Calculated properties

Li2HOCl (P4mm) / r²SCAN+D3(BJ) / calculated band gap: 6.13 eV
clinopyroxene CaFeGe$_{2}$O$_{6}$ / BLYP (remark: doubtful: it includes the strain energy of another functional's geometry) / enthalpy of formation: -1.80 eV/atom
Co$_{2}$Hf$_{3}$Rh (Cmmm), (100) surface plane, film 4.5 angstroms in thickness / optPBE-vdW / calculated band gap: 0.00 eV
Cl$_{2}$CuK, (11-20) film, around 10 Å in thickness, indices relative to the ordered structure's axes, outermost K exchanged for Cs / DFT-LDA / electron affinity (EA): 2.20 eV